DFT results

Ni substituting for Cu at the (101)[010] symmetric tilt grain boundary in θ-CuAl2, one solute atom per 0.92 nm²
functional: DFT-r2SCAN
remark: not checked against measurements; a lower structure of the clean boundary exists
solute segregation energy to the energetically preferred site from a substitutional site in bulk CuAl2 (negative if bound): -0.10 eV